Calculated properties

the ionization equilibrium [SbCl(OH)5]⁻ ⇌ H⁺ + [SbOCl(OH)4]²⁻ in water was studied in DLPNO-CCSD(T)/CBS//B3LYP-D4 plus ωB97M-V/SMD solvation with no outer waters and a literature proton hydration energy (remark: the same calculation in ωB97M-V/SMD missed its lab check; the method's mean absolute error on like measurements is 4.4 log units), where its pKa at 25 °C equals 20.9.

gaseous Mo(allyl)3⁻ (singlet, anion of: tris(allyl)molybdenum) was studied in ωB97X-D3(BJ), where its shortest Mo-C distance (center to ligand) equals 2.144 Å, its longest Mo-C distance (center to ligand) equals 2.239 Å, its smallest allyl-Mo-allyl angle equals 104 degrees and its largest allyl-Mo-allyl angle equals 149 degrees.

Within harmonic transition-state theory on optB88-vdW//rev-vdW-DF2, the reaction CCC* → C2* + C* on Co/Si-terminated CoSi(100) (remark: the same calculation in rev-vdW-DF2 missed its lab check on barriers; the surface itself rearranges) is found to have a log10 of the backward rate constant in s⁻¹ (300 °C, per site at unit coverages) of 7.5.

an isolated neutral Ne–Cu atom pair (CM-frame energies, classical scattering off the repulsive wall of the lowest electronic state found) was studied in scalar-relativistic CCSD(T) (remark: not checked against measurements; less sure, as one determinant describes the pair poorly), where its momentum-transfer cross section (at 100 eV) equals 2.58 Å², its momentum-transfer cross section (at 300 eV) equals 1.48 Å², its momentum-transfer cross section (at 1000 eV) equals 0.697 Å² and its momentum-transfer cross section (at 3000 eV) equals 0.323 Å².

the surface reaction Ru(acac)2(ads) + H(ads) → Ru(acac)(ads) + Hacac(ads) on Ru(10-15) (Hacac: acetylacetone (enol), acac: acetylacetonate) was studied in harmonic transition-state theory on r2SCAN+rVV10//rev-vdW-DF2 (remark: the same calculation in rev-vdW-DF2 missed its lab check on barriers; close to its periodic image, so may depend on the cell's size), where its log10 of the forward rate constant in s⁻¹ (200 °C, per site at unit coverages) equals -2.1, its log10 of the forward rate constant in s⁻¹ (300 °C, per site at unit coverages) equals 0.7, its log10 of the forward rate constant in s⁻¹ (400 °C, per site at unit coverages) equals 2.8 and its log10 of the backward rate constant in s⁻¹ (300 °C, per site at unit coverages) equals 2.5.

Within PBE0-D3(BJ) on r2SCAN+rVV10 geometries, the reaction Si-O + H2O → Si-OH + H-O of one molecule with one Si-O bond in HfSiO4 (amorphous) (for cleavage of one typical Si–O bond of length 1.61 Å, Si center bound to 4 O, departing O bound to 1 Si and 2 Hf, angles at O of 96° and 159° to the bond) (remark: barely checked against measurements; a learned potential made the glass; other bonds change too; probably about 0.2 eV too low, to judge by coupled cluster on molecules; the search is unsure in glasses with a metal; includes the molecule's move from another atom, where it may react more easily; the attacked bond doesn't fully break) is found to have an activation barrier (from the molecule's lowest state beside the bond) of 1.11 eV.

gaseous Ge(SH)3 (name: tris(sulfanyl)germanium) was studied in ωB97M-V without VV10//ωB97X-D3(BJ) (remark: not checked against measurements), where its mean static electronic polarizability equals 15.4 Å³.

a free-standing (100) film of 8 cation layers cut from tetragonal (P42/nmc) ZrO2 (indexed on a 3.6 × 3.6 × 5.2 Å cell, with 1 HCl taken up on each face per 37 Å² cell) was studied in r2SCAN+rVV10 (remark: not checked against measurements), where its mean bond length in cation layer 1 (counted from the surface, mean of both faces) equals 2.139 Å, its mean bond length in cation layer 2 (counted from the surface, mean of both faces) equals 2.167 Å, its mean bond length in cation layer 3 (counted from the surface, mean of both faces) equals 2.148 Å and its mean bond length in cation layer 4 (counted from the surface, mean of both faces) equals 2.155 Å.

Within DFT-r2SCAN, interstitially dissolved O at the (103)[010] symmetric tilt boundary in C11b MoSi2 (solute coverage of one atom per 0.99 nm²) (remark: not checked against measurements) is found to have a segregation energy from an interstitial site in bulk MoSi2 (negative if bound) (most stable site) of -1.35 eV.

Within DFT-PBEsol, perovskite BaTiO3 with 2 Ga substituting for Ti and 1 O vacancy per 8 formula units (lowest-energy configuration found, zero stress, space group P4mm, pseudocubic axes with a ≤ b ≤ c) (remark: not checked against measurements) is found to have a lattice constant a of 3.940 Å, a lattice constant b of 3.940 Å, a lattice constant c of 4.076 Å, a volume per formula unit of 63.29 Å³ and a mean bond angle at the anions that join octahedra of 173.4 degrees.

The reaction Ga (adatom) + Ge (top layer) → Ga (top layer) + Ge (adatom) (incorporation of an adatom) on clean Si(001)-(2×1) surface with Ge as the topmost atomic layer (2.36 nm² supercell) was studied in r2SCAN+rVV10, where its mean length of the Ga atom's bonds to the host (as an adatom) equals 2.56 Å and its mean length of the Ga atom's bonds to the host (in the top layer) equals 2.40 Å.

Al-doped wurtzite Ga0.75Sc0.25N with Al on 33.3% of cation sites (unstressed, one Ga20Al16Sc12N48 SQS, uniform polarity inversion across the flat-layer hexagonal state) was studied in HSE06 on r2SCAN+rVV10 geometries (remark: not checked against measurements), where its switching barrier equals 213.4 meV per formula unit.

Within DFT-HSE06, a C dangling bond (backed by three Si) with added SH near the interface of SiO2 on the polar faces of 4H-SiC (0.9 Å into the 4H-SiC from interface 2, the C face, (000-1), of 4H-SiC against SiO2) (remark: one site in one model; shallow levels aren't counted; a lower structure may be missing) is found to have a stable charge with the Fermi level at the VBM of 4H-SiC of 1 e and a stable charge with the Fermi level at the CBM of 4H-SiC of 0.00 e.

the reaction Rh(CH3)(PF3)2* + H* → Rh(PF3)2* + CH4* on Rh(111) was studied in optB88-vdW//rev-vdW-DF2 (remark: the same calculation in rev-vdW-DF2 missed its lab check), where its activation barrier from the separately adsorbed reactants equals 0.64 eV.

One He atom in amorphous SiCN:H with a hydrogen content of 39 at.% (simulation cell Si36N22C28H54) (at the TS, bottleneck of one cell, d(center–nearest atom) = 2.11 Å in the unperturbed host, guest–host d_min = 2.24 Å for He···H) was studied in r2SCAN+rVV10 (remark: the glass is a bond-switching model), where its harmonic wavenumber of the guest with the glass held still (highest mode) equals 230 cm-1 and its harmonic wavenumber of the guest with the glass held still (2nd highest mode) equals 160 cm-1.

Within rev-vdW-DF2, ZrCl4 on the bare copper (100) surface (adsorbed as the whole molecule, 0.99 per square nanometre) is found to have a shortest bond from adsorbate Zr to surface Cu of 2.45 Å.

Within CCSD(T)//ωB97X-D3(BJ), the gas-phase dissociative electron attachment e⁻ + AlH2F → AlHF + H⁻ (remark: not checked against measurements) is found to have a thermochemical threshold energy at 0 K of 2.88 eV.

Within DFT-r2SCAN, an O atom (bonded to 1 In and 2 Ga; 2.62 Å from the defect) at an O vacancy holding two H (charge +2; as one H on metal and a hydroxyl; the missing O was bonded to 1 In and 3 Ga; nearest metals Ga at 1.9 Å, Ga at 2.2 Å, Ga at 2.3 Å, In at 2.5 Å and Ga at 3.6 Å) in amorphous indium gallium oxide with an atomic In:Ga ratio of 1:5 (remark: such values missed their lab check; a learned potential made the glass) is found to have a quadrupole coupling C_Q of ¹⁷O of 5.80 MHz and a field-gradient asymmetry η of 0.21.

Within HSE06 on r2SCAN geometries, an In atom (bonded to 5 O; 3.40 Å from the defect) at interstitial H (charge -1; as H on metal; nearest metals In at 1.7 Å, Ga at 2.9 Å, In at 3.0 Å, In at 3.4 Å and In at 3.4 Å) in amorphous phase of In-Ga-Zn-O with 3:1:2 cation stoichiometry (remark: such values missed their lab check, which had only other elements; a learned potential made the glass; usually not the lowest form at this charge) is found to have a quadrupole coupling C_Q of ¹¹⁵In of -220 MHz.

substitutional Sn on Co sites at the Σ11 (113)[1-10] STGB in fluorite CoSi2 (solute coverage of 1.07 nm⁻²) was studied in DFT-PBEsol (remark: not checked against measurements), where its segregation energy from the same sort of site in bulk CoSi2 (negative if bound) (most stable site) equals -0.98 eV.

The reaction Zr(NH2)* + 3 F* → Zr vacancy + ZrF3(NH2)(g) at a top Zr atom (originally bonded to 6 F) on (100)-oriented β-ZrF4 surface (1.54 nm² supercell) was studied in rev-vdW-DF2//r2SCAN+rVV10 (remark: not checked against measurements), where its desorption energy of the etch product equals 2.95 eV.

Within DFT-r2SCAN, H bound to the Ti vacancy in orthorhombic titanium silicide (TiSi2) (space group No. 63) (remark: not checked against measurements) is found to have a log10 of the vacancies per host atom needed to trap half of the H (100 °C) of -5.1, a log10 of the vacancies per host atom needed to trap half of the H (400 °C) of -2.8 and a log10 of the vacancies per host atom needed to trap half of the H (800 °C) of -1.8.

a 5-layer stack of MoS2 in AbA BcB CaC AcA CaC stacking (stacking listed bottom to top, anions in uppercase) was studied in optB86b-vdW (remark: not checked against measurements), where its spacing between the facing atomic planes of layers 1 and 2 (from the bottom) equals 3.038 Å, its spacing between the facing atomic planes of layers 2 and 3 (from the bottom) equals 3.037 Å, its spacing between the facing atomic planes of layers 3 and 4 (from the bottom) equals 3.059 Å and its spacing between the facing atomic planes of layers 4 and 5 (from the bottom) equals 3.060 Å.

substitutional Al at a lattice site 2.2 Å below the stepped Ir(211) surface was studied in BEEF-vdW on rescaled rev-vdW-DF2 geometries (remark: the same calculation in rev-vdW-DF2 missed its lab check on pure metals), where its substitution energy (Al taken from solid Al, Ir returned to solid Ir) equals -1.86 eV and its segregation energy (from the like site 4.6 Å deep, negative if this site is favored) equals -0.55 eV.

As measured, NiAs (P63/mmc) has a = 3.618, c = 5.034 Å (niccolite, 298 K, X-ray diffraction). Within RPBE, nickeline (NiAs) (remark: the lattice has imaginary phonons at 295 K in one or more functionals) is found to have a lattice constant a of 3.6776 Å and a lattice constant c of 5.0856 Å.

Within HSE06 on r2SCAN geometries, an O atom (bonded to 3 In and 1 Ga; 3.19 Å from the defect) at interstitial H (charge -1; as H on metal; nearest metals In at 1.8 Å, Ga at 2.0 Å, Ga at 2.6 Å, Zn at 2.8 Å and In at 3.4 Å) in amorphous In-Ga-Zn oxide (In:Ga:Zn = 5:1:3) (remark: such values missed their lab check; a learned potential made the glass; usually not the lowest form at this charge) is found to have a quadrupole coupling C_Q of ¹⁷O of -3.25 MHz.

An O atom (neighbours Zn at 1.99 Å (which has 4 O), Ga at 2.00 Å (4 O), Zn at 2.09 Å (4 O), In at 2.17 Å (4 O); 2.26 Å from the defect) at an O vacancy (charge +1; the missing O was bonded to 2 In and 1 Ga; nearest metals Ga at 1.8 Å, In at 2.2 Å, In at 2.2 Å, Ga at 3.3 Å and Ga at 3.5 Å) in amorphous phase of In-Ga-Zn-O with 1:1:2 cation stoichiometry was studied in LAK on r2SCAN geometries (remark: not checked against measurements; a learned potential made the glass; it may ionize in a larger cell; this form is never the stable one in HSE06), where its isotropic ¹⁷O hyperfine coupling equals -87.0 MHz, its principal ¹⁷O hyperfine value (smallest in size) equals -77.0 MHz, its principal ¹⁷O hyperfine value (middle in size) equals -78.0 MHz and its principal ¹⁷O hyperfine value (largest in size) equals -107 MHz.

an O vacancy with added F near the interface of amorphous HfO2 on monolayer MoS2 (1.1 Å into the amorphous HfO2 from interface 1) was studied in r2SCAN+rVV10 (remark: one site in one model; shallow levels aren't counted), where its stable charge across the gap of monolayer MoS2 equals 1 e.

The reaction HfI4 → HfI4* (between the inhibitors) at a full inhibitor layer of (dimethylamino)trimethylsilane (bound by SiMe3(NMe2) → SiC5H14N* + ½ H2; 2.0 per nm²) on W (110), bare (surface cell area 1.48 nm²) was studied in rev-vdW-DF2//r2SCAN+rVV10 (remark: not checked against measurements; other bonds change too; the inhibitors move aside, over an unknown barrier), where its reaction energy (from the separated reactants to the adsorbed products) equals -2.44 eV.

Within HSE06 ΔSCF on r2SCAN geometries, an O atom (neighbours In at 2.06 Å (which has 6 O), In at 2.07 Å (5 O), In at 2.23 Å (6 O)) in a-In2O3 (melt-quench model no. 4, without defects) (remark: not checked against measurements; a learned potential made the glass) is found to have a core-level O 1s binding-energy shift (relative to its element's mean in the defect-free film) of -0.28 eV.

Within DD-PBE0 on HSE06 geometries, Mg on Ga's site in beta-Ga2O3 (space group C2/m) (charge +1, spin 1, on the Ga site with 6 O at a mean 2.00 Å, about C1 symmetry, nucleus: Ga with 4 O at 1.82 to 1.90 Å, 4.3 Å from the atom with the most spin, mean of 2 alike) (remark: the isotropic part lacks core polarization) is found to have an isotropic ⁶⁹Ga hyperfine coupling a of -20.8 MHz and an axial ⁶⁹Ga hyperfine coupling b (A∥ = a + 2b) of 0.34 MHz.

Within DFT-r2SCAN, an In atom (neighbours O at 2.16, 2.21, 2.23, 2.24 and 2.37 Å; H at 1.87 Å; nearest metal Ga at 3.12 Å; 1.87 Å from the defect) at interstitial H (charge -1; as H on metal; nearest metals In at 1.9 Å, In at 2.0 Å, Ga at 2.8 Å, Ga at 3.0 Å and In at 3.5 Å) in amorphous phase of In-Ga-Zn-O with 3:2:1 cation stoichiometry (remark: such values missed their lab check, which had only other elements; a learned potential made the glass; the structure isn't a minimum in HSE06; usually not the lowest form at this charge) is found to have a quadrupole coupling C_Q of ¹¹⁵In of 204 MHz and a field-gradient asymmetry η of 0.86.